{"formula": "Cu2InGaO4", "sg": "P-3m1", "xc": "r²SCAN", "number of 3d electrons per copper atom in filled states": 9.6, "VBM-referenced center of mass of the occupied Cu 3d partial DOS [eV]": -1.36, "number of 5s electrons per indium atom in filled states": 0.5, "VBM-referenced center of mass of the occupied In 5s partial DOS [eV]": -6.89, "number of 5p electrons per indium atom in filled states": 0.7, "VBM-referenced center of mass of the occupied In 5p partial DOS [eV]": -5.21}
{"formula": "Mn2CoRu", "sg": "P4/mmm", "xc": "r²SCAN", "number of 3d electrons per manganese atom in filled states": 5.7, "occupied Mn 3d band center relative to the Fermi level [eV]": -2.47, "number of 3d electrons per cobalt atom in filled states": 7.9, "occupied Co 3d band center relative to the Fermi level [eV]": -1.95, "number of 4d electrons per ruthenium atom in filled states": 7.4, "occupied Ru 4d band center relative to the Fermi level [eV]": -2.85}
{"formula": "Co2Pt", "sg": "Cm", "xc": "r²SCAN", "number of 3d electrons per cobalt atom in filled states": 7.7, "occupied Co 3d band center relative to the Fermi level [eV]": -2.76, "number of 5d electrons per platinum atom in filled states": 9.0, "occupied Pt 5d band center relative to the Fermi level [eV]": -4.23}
{"formula": "Pd6Au3Al", "sg": "P21/m", "xc": "r²SCAN", "number of 4d electrons per palladium atom in filled states": 9.4, "occupied Pd 4d band center relative to the Fermi level [eV]": -2.47, "number of 5d electrons per gold atom in filled states": 9.7, "occupied Au 5d band center relative to the Fermi level [eV]": -4.01, "number of 3p electrons per aluminum atom in filled states": 1.9, "occupied Al 3p band center relative to the Fermi level [eV]": -4.02}
{"formula": "NiInSb", "sg": "F-43m", "xc": "r²SCAN", "number of 3d electrons per nickel atom in filled states": 9.0, "occupied Ni 3d band center relative to the Fermi level [eV]": -2.15, "number of 5s electrons per indium atom in filled states": 1.3, "occupied In 5s band center relative to the Fermi level [eV]": -6.06, "number of 5p electrons per indium atom in filled states": 2.0, "number of 5s electrons per antimony atom in filled states": 1.6}
{"formula": "HfCo2RuB", "sg": "P4/mmm", "xc": "r²SCAN", "number of 2p electrons per boron atom in filled states": 2.7, "occupied B 2p band center relative to the Fermi level [eV]": -4.82}
{"formula": "BiPtAlO6", "sg": "P-31c", "xc": "r²SCAN", "number of 6s electrons per bismuth atom in filled states": 1.2, "occupied Bi 6s band center relative to the Fermi level [eV]": -9.89, "number of 6p electrons per bismuth atom in filled states": 1.1, "occupied Bi 6p band center relative to the Fermi level [eV]": -5.36, "number of 5d electrons per platinum atom in filled states": 7.5, "occupied Pt 5d band center relative to the Fermi level [eV]": -4.14}
{"formula": "RaLaCuO2(BO3)", "sg": "P4bm", "xc": "r2SCAN+U", "number of 2p electrons per boron atom in filled states": 1.0, "VBM-referenced center of mass of the occupied B 2p partial DOS [eV]": -4.36, "number of 2p electrons per oxygen atom in filled states": 5.0, "VBM-referenced center of mass of the occupied O 2p partial DOS [eV]": -2.43}
{"formula": "Sn(HF2)F3", "sg": "C2/c", "xc": "r2SCAN+rVV10", "number of 2p electrons per fluorine atom in filled states": 5.6, "VBM-referenced center of mass of the occupied F 2p partial DOS [eV]": -1.79}
{"formula": "Ba6AuBi2I3", "sg": "C2/m", "xc": "r2SCAN+rVV10", "number of 5p electrons per barium atom in filled states": 6.0, "VBM-referenced center of mass of the occupied Ba 5p partial DOS [eV]": -14.55, "number of 5d electrons per gold atom in filled states": 9.8, "VBM-referenced center of mass of the occupied Au 5d partial DOS [eV]": -4.61, "number of 6s electrons per bismuth atom in filled states": 1.8, "VBM-referenced center of mass of the occupied Bi 6s partial DOS [eV]": -10.12}
{"formula": "Tl3BiSe4", "sg": "R-3m", "xc": "r2SCAN+rVV10", "number of 4p electrons per selenium atom in filled states": 4.5, "occupied Se 4p band center relative to the Fermi level [eV]": -2.76}
{"formula": "Au4InSn12", "sg": "Im-3", "xc": "r²SCAN", "number of 5s electrons per tin atom in filled states": 1.6, "occupied Sn 5s band center relative to the Fermi level [eV]": -6.99, "number of 5p electrons per tin atom in filled states": 2.5, "occupied Sn 5p band center relative to the Fermi level [eV]": -2.90}
{"formula": "BaSi(BO3)2", "sg": "R-3", "xc": "r²SCAN", "number of 5p electrons per barium atom in filled states": 5.9, "VBM-referenced center of mass of the occupied Ba 5p partial DOS [eV]": -10.34, "number of 3p electrons per silicon atom in filled states": 1.0, "VBM-referenced center of mass of the occupied Si 3p partial DOS [eV]": -6.23, "number of 2p electrons per boron atom in filled states": 1.1, "VBM-referenced center of mass of the occupied B 2p partial DOS [eV]": -4.82}
{"formula": "RbLiSrI4", "sg": "P21/m", "xc": "r2SCAN+rVV10", "number of 4p electrons per rubidium atom in filled states": 6.0, "VBM-referenced center of mass of the occupied Rb 4p partial DOS [eV]": -10.08, "number of 5p electrons per iodine atom in filled states": 5.7, "VBM-referenced center of mass of the occupied I 5p partial DOS [eV]": -1.27}
{"formula": "Mn2RhS4", "sg": "P4122", "xc": "r²SCAN", "number of 3d electrons per manganese atom in filled states": 5.3, "VBM-referenced center of mass of the occupied Mn 3d partial DOS [eV]": -3.13, "number of 4d electrons per rhodium atom in filled states": 7.8, "VBM-referenced center of mass of the occupied Rh 4d partial DOS [eV]": -2.78, "number of 3p electrons per sulfur atom in filled states": 4.7, "VBM-referenced center of mass of the occupied S 3p partial DOS [eV]": -3.62}
{"formula": "YSc2RhGa3Ge2", "sg": "Amm2", "xc": "r²SCAN", "number of 4d electrons per yttrium atom in filled states": 2.2, "occupied Y 4d band center relative to the Fermi level [eV]": -3.05, "number of 3d electrons per scandium atom in filled states": 1.8, "occupied Sc 3d band center relative to the Fermi level [eV]": -2.35, "number of 4d electrons per rhodium atom in filled states": 8.3, "occupied Rh 4d band center relative to the Fermi level [eV]": -3.15}